Calculated properties

[optB86b-vdW] BaTe3 (P-42_1m): V/N = 34.2 Å³/atom
[phonons alone in PBEsol, at 300 K, with spin-orbit coupling] KWO3 (Pm-3m): phonon-limited electrical resistivity at room temperature including spin-orbit coupling = 6.49 micro-ohm cm, electron mean free path at room temperature including spin-orbit coupling = 23.8 nm
[r²SCAN+rVV10] TiIrGa (P6_3/mmc): mass per unit volume = 11.75 g cm⁻³, energy relative to competing phases = 100 meV per atom, E_coh per atom = 5.94 eV atom⁻¹, total density of states (TDOS) at EF = 0.42 per eV per atom
[r²SCAN+rVV10] Ba3Sc2H2O5 (I4/mmm): calculated energy band gap = 4.09 eV
[DD-r²SCANH with spin-orbit coupling] ZnGeTe5 (I-4): minimum direct energy gap less the fundamental gap with the dielectric-dependent hybrid DD-r²SCANH = 0.02 eV
[r²SCAN] KGeClF2 (P2_1/m): Fröhlich hole–LO-phonon coupling constant α = 7.39, average LO phonon energy = 31 meV, ε∞ (polaron model input) = 2.65, ε_static (polaron model input) = 6.5
[anisotropic Eliashberg theory in r²SCAN] Zr2Nb2MoAl (Cmcm): anisotropic Eliashberg Tc (r2SCAN) = 9.8 K
[r²SCAN] YIr2Al (R-3m): mass per unit volume = 12.02 g cm⁻³, E_coh per atom = 6.48 eV atom⁻¹, total density of states (TDOS) at EF = 0.446 per eV per atom
[r²SCAN] ScIr7 (Fm-3m): integrated solar absorptance A_sol of an optically flat surface = 24 %, −ε1/ε2 at 633 nm = 0.53, R(633 nm) = 71 %, visible light transmittance of a film 10 nm thick = 13 %, 633 nm reflectivity contrast between light polarizations = 0 points, imaginary part of the interband dielectric function averaged over 800–2500 nm = 73.8
[r²SCAN] NaHF2 (I4/mcm): mass per unit volume = 2.70 g cm⁻³, energy relative to competing phases = 18 meV per atom, E_coh per atom = 3.66 eV atom⁻¹ [experiment: NaHF2 (R-3m): density = 2.14 g/cm³]
[HSE06] LiZnI7 (P1): calculated min. direct gap = 2.24 eV
[r²SCAN+rVV10] MgGa2S4 (I-4): maximum zone-center phonon frequency without the nonanalytic correction = 376 cm-1, wavenumber of the most intense Raman band = 218 cm-1, Raman efficiency of the most intense line above 50 cm⁻¹ = 871.1 10⁻⁹ per cm and steradian, combined scattering efficiency of all Raman peaks above 50 cm⁻¹ (longitudinal optical phonons omitted) = 1473.6 10⁻⁹ per cm and steradian, contribution of the strongest Raman mode to the total peak area above 50 cm⁻¹ (without longitudinal optical modes) = 59 %